Formula & Space group & Case & Method & Remark & Result \\
\hline
orthorhombic ordered SnS$_{0.5}$Se$_{0.5}$ & Pmc2$_{1}$, #26 & 2D slab, 3 layers & LDA+SOC & - & calculated bandgap 0.60 eV \\
monoclinic ordered Hf$_{0.5}$Ti$_{0.5}$O$_{2}$ (0 1 0) surface & Pc, #7 & 5.3 Å film & HSE06 hybrid DFT & - & ionization potential 9.10 eV \\
trigonal Cd$_{3}$Se$_{2}$Te (11$\bar{2}$0) surface & P3m1, #156 & 9.0 Å film & HSE06@PBE & - & calculated lowest direct bandgap 1.946 eV \\
orthorhombic WRuO$_{4}$ (1 0 0) surface & Cmmm, #65 & 10.2 Å film & GGA-PBE & - & near-Fermi-level density of states (DOS, window half-width ≈ 0.2 eV) 0.673 states/eV per atom \\
triclinic Bi$_{3}$SbTe$_{6}$ & P1, #1 & P dopant on a Te site (PTe) (site 1 of 6), 1 in 18 & PBE+D3(BJ) & doubtful & substitutional energy 1.18 eV \\
Sc2ZnAl & Fm-3m & (110) surface, 4.7 Å film & PET-OMat-S (machine-learned potential) & - & surface energy σ 1.26 J/m^2 \\
orthorhombic PdNiGe$_{2}$ (0 1 0) surface & Pmc2$_{1}$, #26 & 18.0 Å film & PET-OMat-S (machine-learned potential) & - & surface energy σ 1.25 J/m^2 \\
orthorhombic ordered Si$_{0.375}$Ge$_{0.625}$ & Pmm2, #25 & neutral Ge vacancy (VGe) (site 2 of 4), under +0.75% of biaxial strain in the (100) plane ({110} on the underlying cubic axes), 32-atom cell, Ge-rich & SCAN & doubtful: it includes the strain energy of another functional's geometry & E$_{f}$ 3.16 eV \\